Simulation summary

We ran WC on Cu1 Mg1 Se2 (P6̄m2) and found that its near-Fermi-level density of states (DOS, window half-width ≈ 0.2 eV) is 0.436 states/eV per atom and its average v_F is 3.828 10⁵ m/s. When Ta3NbFe4Co4Ga4 (P-43m) (+1.5% biaxial strain in the (111) plane) is calculated with PBEsol, the average volume per atom is 12.8 Å3/atom. We ran rev-vdW-DF2 on Ge2 Se1 Te3 Zn2 (P3m1) and found that its average volume per atom is 31.7 Å3/atom. We ran optB88-vdW on Cr3Pt12Al (P4/mmm) (remark: doubtful: it includes the strain energy of another functional's geometry) and found that its ΔE_f is -0.32 eV/atom. When Al6 As1 P5 (Cm) (uniaxially strained by -1% along [001]) is calculated with LAK, the electron effective mass m* is 0.35 mₑ. We ran HSE12s+SOC on Ti3Pd5 (P4/mmm) and found that its near-Fermi-level density of states (DOS, window half-width ≈ 0.2 eV) is 0.493 states/eV per atom. When As4 Ge1 Hg2 Si1 (P1) is calculated with r²SCAN, the ΔE_f is 0.06 eV/atom. We ran r2SCAN+rVV10 on Mo1 S2 Se4 Sn2 (P3m1) (pressurized to 6 GPa) and found that its near-Fermi-level density of states (DOS, window half-width ≈ 0.2 eV) is 0.146 states/eV per atom. We ran HSE06 on Nb2Ti3V4 (P-3m1) (-1% biaxial strain in the (0001) plane) and found that its average volume per atom is 15.3 Å3/atom. We ran HSE06+D3(BJ) on S5 Se3 Ta4 (Cm) (Cm-ordered, unlike-pair fraction 50%) (remark: doubtful: it includes the strain energy of another functional's geometry) and found that its ΔE_f is -1.09 eV/atom. When Be1 Cu2 Ge1 S4 (Aem2) is calculated with r²SCAN, the ΔE_f is -0.62 eV/atom. When C₁₈H₁₈Br₂N₂O₂ (P1̄) is calculated with GW (G₀W₀@PBEsol), the calculated bandgap energy is 5.54 eV.